Calculated properties

Calculations on NaRhSe₂ (R3̄m) with DD-r2SCANH yield a computed smallest direct gap of 1.464 eV.
With GGA-PBEsol, we obtain for Ba₄Pd (Fdd2) a V/N of 50 Å³/atom.
With GGA-PBEsol, we obtain for PdHgCu3 (C2/c) (remark: without LO-TO splitting) an ω_max(Γ) of 225 cm-1.
Calculations on NbRu₄Al₃ (P4/mmm) with GGA-PBEsol yield a V/N of 14 Å³/atom.
With r2SCAN-L, we obtain for Hf₂Ni₄ZnAl (P3̄m1) a V/N of 14 Å³/atom.
With CHGNet 0.3.0 (machine-learned potential), we obtain for TiCoSi (Pnma) (+1% uniaxial strain along [100]) a V/N of 13 Å³/atom.
With HSE06 hybrid DFT, we obtain for Zr₄N₂SbS (P6̄m2) a DOS near E_F (about ±0.2 eV) of 0.269 states/eV per atom.
With WC, we obtain for Pb₅ZnS₃Te₃ (P3m1) a V/N of 28 Å³/atom.
Calculations on TaIrCoZn (F4̄3m) with HSE06 hybrid DFT yield a DOS near E_F (about ±0.2 eV) of 0.194 states/eV per atom, a spin polarisation in the vicinity of the Fermi level of 97.76 % and a largest single-site spin moment (m_max) of 1.557 μB.
Calculations on RbPtO6I (P312) (on the lattice of KPtO6I) with r2SCAN meta-GGA yield an elastic tensor component C33 of 74.88 GPa, an elastic tensor component C44 of 26.62 GPa, a Voigt-Reuss-Hill Poisson ratio ν_VRH of 0.321, a polycrystalline longitudinal sound velocity of 4.568 km/s, a transverse sound velocity v_t of the polycrystalline aggregate of 2.344 km/s and a Debye temperature Θ_D from the average sound velocity of 313.2 K.
Calculations on Zr₅MoCu₂ (I4/mmm) (on the lattice of Ti5MoCu2) with vdW-DF-C09 yield a DOS near E_F (about ±0.2 eV) of 0.892 states/eV per atom.
With DFT-LDA, we obtain for CaBr₂ (R3̄m) an electron band mass of 0.91 m_0.
With r2SCAN meta-GGA, we obtain for 2H-LiTaS2 (P63/mmc) (-0.5% uniaxial strain along [1-100]) a mean strain normal to the load axis of 0.107 %.
Calculations on Al5InNP3As2 (Pm) with r2SCAN meta-GGA yield an average distance from the In site to its first coordination shell of 2.234 Å.
Calculations on HfCo₆Ge₆ (P6/mmm) (+1.6% biaxial strain in the (10-10) plane, other dimensions held) with GGA-PBEsol yield a computed electronic band gap of 0.0 eV.
Calculations on YbPd₂Pt (P4/mmm) (-1.6% biaxial strain in the (001) plane) with GGA-PBEsol yield a V/N of 16 Å³/atom.
With GGA-PBEsol, we obtain for BaSrMnZn₂As₂O₂ (I4mm) a ΔH_f of -1.3 eV/atom.
Calculations on CrV2CN2 (Fmmm) (+1% biaxial strain in the (001) plane) with GGA-PBEsol yield a DOS near E_F (about ±0.4 eV) of 0.741 states/eV per atom, a largest single-site spin moment (m_max) of 1.270 μB, an E_strained − E_unstrained of 3.707 meV/atom and a direction-averaged in-plane stress σ_ip (positive for tension) of 7.146 GPa.
With r2SCAN meta-GGA, we obtain for Pr2Zr2O5S2 (I4/mmm) (remark: doubtful: the cell isn't fully relaxed) a largest single-site spin moment (m_max) of 1.857 μB.
With r2SCAN+rVV10, we obtain for PtRhNiAl₃ (P4mm) (-1.2% uniaxial strain along [110]) a V/N of 13 Å³/atom.
With BEEF-vdW, we obtain for UPt₂Sn (P6₃/mmc) (+1.6% biaxial strain in the (0001) plane) (remark: doubtful) a V/N of 23 Å³/atom.
Calculations on TiCrNb₂C₄ (C2/m) with MACE-MPA-0 (machine-learned potential) yield a bulk elastic modulus of 285 GPa.
With HSE06 hybrid DFT, we obtain for LaRh₂Ga₂ (P4/nmm) a DOS near E_F (about ±0.2 eV) of 0.404 states/eV per atom.
With GGA-PBEsol, we obtain for Mg₃ErTe₄ (Cmmm) a V/N of 27 Å³/atom.
With LDA+U, we obtain for Ba₂PbMnO₆ (P3̄m1) (spins up-up-down) a computed electronic band gap of 1.8 eV.
Calculations on Ba₂SrCaTe₄ (P2/m) with HSE06 hybrid DFT yield a computed electronic band gap of 2.3 eV.
Calculations on FrKNaSb (P3̄m1) with GGA-PBEsol (remark: doubtful) yield a harmonic average of the effective mass of holes over crystal directions of 0.789 m_0.
Calculations on Ge₃Si₄C₃ (R3m) (+4.5% uniaxial strain along [11-20], other dimensions held) with rMS-RPBEl yield a DOS near E_F (about ±0.2 eV) of 0.110 states/eV per atom.
Calculations on BaAg2P2 (I4/mmm) with PET-OMat-S (machine-learned potential) yield a ΔH_f of -0.5 eV/atom.
With GGA-PBEsol, we obtain for NbMo₃Se₅Te₃ (P3m1) a magnetic moment of 0.0 μ_B/atom.
Experimentally, AgCd2GaS4 (Pmn21) has an optical gap of 2.15 eV (orthorhombic, 300 K). With DD-RSH-CAM, we obtain for AgCd₂GaS₄ (Pmn2₁) a computed smallest direct gap of 2.633 eV.
With HSE06 hybrid DFT, we obtain for NiAs-type MgTe (+1% uniaxial strain along [1-100]) an electron band mass of 0.27 m_0.